Computed values

| crystal | case | method | remark | infrared intensity (per cell, field normal to the surface) [km/mol] |
|---|---|---|---|---|
| uncovered (110) face of molybdenum | band of the antisymmetric deformation of CH3 bonded to O (2 modes per cell) at the reacting site before the step OMe* → O* + CH3* (earlier: OMe is adsorbed alone), 1.1 nm² surface cell | r²SCAN+rVV10 | not checked against measurements | 0.1 |